* a-InGaZnO4 model prepared by cooling at 3 K/ps, In atom (neighbours O at 2.01, 2.03 and 2.16 Å; H at 1.84 Å; nearest metal Zn at 3.27 Å; 1.84 Å from the defect) at an O vacancy holding two H (charge +2; as one H on metal and a hydroxyl; the missing O was bonded to 2 In and 1 Zn; nearest metals In at 2.1 Å, Zn at 2.1 Å, In at 2.2 Å, Ga at 2.9 Å and Zn at 3.4 Å): HSE06 on r²SCAN geometries (remark: such values missed their lab check, which had only other elements; a learned potential made the glass) ¹¹⁵In quadrupolar coupling constant C_Q -267 MHz, quadrupole asymmetry parameter η 0.89
* amorphous In-Ga-Zn oxide (In:Ga:Zn = 2:1:2), In atom (bonded to 5 O and 1 H; to 6 O without the defect; 2.18 Å from the defect) at an O vacancy holding one H (charge +1; as H on metal; the missing O was bonded to 1 In, 1 Ga and 1 Zn; nearest metals Ga at 1.8 Å, Zn at 1.9 Å, In at 2.2 Å, In at 3.5 Å and Ga at 3.5 Å): HSE06 on r²SCAN geometries (remark: such values missed their lab check, which had only other elements; a learned potential made the glass) ¹¹⁵In quadrupolar coupling constant C_Q -253 MHz
* amorphous indium zinc oxide with an atomic In:Zn ratio of 2:1, In atom (bonded to 4 O; 2.74 Å from the defect) at interstitial H (charge -1; as H on metal; nearest metals In at 1.8 Å, In at 2.1 Å, In at 2.7 Å, Zn at 3.1 Å and Zn at 3.4 Å): HSE06 on r²SCAN geometries (remark: such values missed their lab check, which had only other elements; a learned potential made the glass; usually not the lowest form at this charge; the sign means little, as η is near 1) ¹¹⁵In quadrupolar coupling constant C_Q -207 MHz
* amorphous form of In2O3, In atom (bonded to 5 O at 2.04 to 2.25 Å), defect-free, quenched sample 2: LAK on r²SCAN geometries (remark: such values missed their lab check, which had only other elements; a learned potential made the glass) ¹¹⁵In quadrupolar coupling constant C_Q -277 MHz
* amorphous phase of In-Ga-Zn-O with 2:2:1 cation stoichiometry, In atom (bonded to 6 O at 2.07 to 2.44 Å), defect-free, quenched sample 2: LAK on r²SCAN geometries (remark: such values missed their lab check, which had only other elements; a learned potential made the glass) ¹¹⁵In quadrupolar coupling constant C_Q 226 MHz
* amorphous In-Ga-Zn oxide (In:Ga:Zn = 3:1:1), In atom (bonded to 5 O; 2.90 Å from the defect) at interstitial H (charge -1; as H on metal; nearest metals In at 2.0 Å, In at 2.0 Å, In at 2.8 Å, In at 2.9 Å and In at 3.0 Å): LAK on r²SCAN geometries (remark: such values missed their lab check, which had only other elements; a learned potential made the glass; usually not the lowest form at this charge; includes a lasting rearrangement of the glass) ¹¹⁵In quadrupolar coupling constant C_Q 178 MHz
* amorphous phase of In-Ga-Zn-O with 3:1:2 cation stoichiometry, In atom (bonded to 5 O at 2.09 to 2.23 Å), defect-free, quenched sample 1: HSE06 on r²SCAN geometries (remark: such values missed their lab check, which had only other elements; a learned potential made the glass) ¹¹⁵In quadrupolar coupling constant C_Q 290 MHz
* amorphous indium gallium oxide with an atomic In:Ga ratio of 1:2, In atom (neighbours O at 2.08, 2.14, 2.20, 2.30 and 2.57 Å; H at 1.77 Å; nearest metal Ga at 3.05 Å; 1.77 Å from the defect) at an O vacancy holding one H (charge -1; as H on metal; the missing O was bonded to 4 In; nearest metals In at 2.0 Å, In at 2.1 Å, In at 2.2 Å, In at 2.8 Å and Ga at 3.3 Å): LAK on r²SCAN geometries (remark: such values missed their lab check, which had only other elements; a learned potential made the glass; metals trap two of the electrons, and in HSE06 such forms are almost never as stable as charge +1) ¹¹⁵In quadrupolar coupling constant C_Q -301 MHz, quadrupole asymmetry parameter η 0.57
* amorphous indium zinc oxide with an atomic In:Zn ratio of 5:1, In atom (bonded to 6 O; to 5 O without the defect; 3.98 Å from the defect) at interstitial H (charge -1; as H on metal; nearest metals In at 1.9 Å, In at 1.9 Å, In at 2.1 Å, In at 3.0 Å and In at 3.2 Å): r²SCAN (remark: such values missed their lab check, which had only other elements; a learned potential made the glass; usually not the lowest form at this charge) ¹¹⁵In quadrupolar coupling constant C_Q 243 MHz, quadrupole asymmetry parameter η 0.16
* amorphous phase of In-Ga-Zn-O with 4:2:3 cation stoichiometry, In atom (bonded to 5 O; 3.09 Å from the defect) at an O vacancy holding one H (charge +1; as H on metal; the missing O was bonded to 3 In and 1 Zn; nearest metals In at 1.9 Å, Zn at 2.0 Å, In at 2.5 Å, In at 3.1 Å and Zn at 3.5 Å): HSE06 on r²SCAN geometries (remark: such values missed their lab check, which had only other elements; a learned potential made the glass) ¹¹⁵In quadrupolar coupling constant C_Q -311 MHz
* amorphous In-Ga-Zn oxide (In:Ga:Zn = 1:1:2), In atom (bonded to 5 O; 3.29 Å from the defect) at interstitial H (charge -1; as a hydroxyl; nearest metals Zn at 2.3 Å, Zn at 2.3 Å, Ga at 2.5 Å, Ga at 2.8 Å and In at 3.0 Å): LAK on r²SCAN geometries (remark: such values missed their lab check, which had only other elements; a learned potential made the glass; metals trap two of the electrons, and in HSE06 such forms are almost never as stable as charge +1) ¹¹⁵In quadrupolar coupling constant C_Q -158 MHz
* amorphous indium gallium oxide with an atomic In:Ga ratio of 2:1, In atom (bonded to 6 O at 2.05 to 2.45 Å), defect-free, quenched sample 2: r²SCAN (remark: such values missed their lab check, which had only other elements; a learned potential made the glass) ¹¹⁵In quadrupolar coupling constant C_Q 328 MHz, quadrupole asymmetry parameter η 0.42
* amorphous indium gallium oxide with an atomic In:Ga ratio of 3:1, In atom (bonded to 5 O; to 6 O without the defect; 2.42 Å from the defect) at an O vacancy (charge 0; the missing O was bonded to 4 In; nearest metals In at 1.8 Å, In at 2.2 Å, In at 2.3 Å, In at 2.4 Å and Ga at 3.6 Å): LAK on r²SCAN geometries (remark: such values missed their lab check, which had only other elements; a learned potential made the glass) ¹¹⁵In quadrupolar coupling constant C_Q -236 MHz
* amorphous phase of In-Ga-Zn-O with 1:3:6 cation stoichiometry, In atom (bonded to 6 O at 2.08 to 2.35 Å), defect-free, quenched sample 1: r²SCAN (remark: such values missed their lab check, which had only other elements; a learned potential made the glass) ¹¹⁵In quadrupolar coupling constant C_Q -101 MHz, quadrupole asymmetry parameter η 0.41
* amorphous phase of In-Ga-Zn-O with 1:2:1 cation stoichiometry, In atom (bonded to 6 O at 2.08 to 2.37 Å), defect-free, quenched sample 1: LAK on r²SCAN geometries (remark: such values missed their lab check, which had only other elements; a learned potential made the glass) ¹¹⁵In quadrupolar coupling constant C_Q 225 MHz
* amorphous In-Ga-Zn oxide (In:Ga:Zn = 2:1:3), In atom (bonded to 5 O; 2.66 Å from the defect) at interstitial H (charge +1; as a hydroxyl; nearest metals Ga at 2.4 Å, In at 2.6 Å, In at 2.7 Å, In at 2.8 Å and In at 3.1 Å): HSE06 on r²SCAN geometries (remark: such values missed their lab check, which had only other elements; a learned potential made the glass) ¹¹⁵In quadrupolar coupling constant C_Q 148 MHz
* amorphous indium zinc oxide with an atomic In:Zn ratio of 1:1, In atom (bonded to 5 O; 1.81 Å from the defect) at an O vacancy (charge +2; the missing O was bonded to 4 In; nearest metals In at 1.8 Å, In at 2.3 Å, In at 2.7 Å, In at 2.7 Å and In at 3.4 Å): LAK on r²SCAN geometries (remark: such values missed their lab check, which had only other elements; a learned potential made the glass; the structure isn't a minimum in HSE06; includes a lasting rearrangement of the glass) ¹¹⁵In quadrupolar coupling constant C_Q -306 MHz
* amorphous In-Ga-Zn oxide (In:Ga:Zn = 4:1:1), In atom (bonded to 5 O at 2.04 to 2.22 Å), defect-free, quenched sample 3: r²SCAN (remark: such values missed their lab check, which had only other elements; a learned potential made the glass) ¹¹⁵In quadrupolar coupling constant C_Q -301 MHz, quadrupole asymmetry parameter η 0.56
* amorphous In-Zn oxide (In:Zn = 1:3), In atom (bonded to 5 O; 3.82 Å from the defect) at an O vacancy (charge +2; the missing O was bonded to 2 In and 2 Zn; nearest metals In at 2.1 Å, Zn at 2.6 Å, Zn at 2.6 Å, In at 2.7 Å and Zn at 3.2 Å): HSE06 on r²SCAN geometries (remark: such values missed their lab check, which had only other elements; a learned potential made the glass; includes a lasting rearrangement of the glass) ¹¹⁵In quadrupolar coupling constant C_Q 276 MHz
* amorphous phase of In-Ga-Zn-O with 10:1:1 cation stoichiometry, In atom (bonded to 6 O at 2.05 to 2.28 Å), defect-free, quenched sample 2: HSE06 on r²SCAN geometries (remark: such values missed their lab check, which had only other elements; a learned potential made the glass) ¹¹⁵In quadrupolar coupling constant C_Q -340 MHz
* amorphous phase of In-Ga-Zn-O with 5:1:3 cation stoichiometry, In atom (bonded to 6 O at 2.14 to 2.22 Å), defect-free, quenched sample 1: LAK on r²SCAN geometries (remark: such values missed their lab check, which had only other elements; a learned potential made the glass) ¹¹⁵In quadrupolar coupling constant C_Q 112 MHz
* amorphous indium gallium oxide with an atomic In:Ga ratio of 1:1, In atom (bonded to 6 O at 2.08 to 2.23 Å), defect-free, quenched sample 1: r²SCAN with semicore states (remark: such values missed their lab check, which had only other elements; a learned potential made the glass) ¹¹⁵In quadrupolar coupling constant C_Q -123 MHz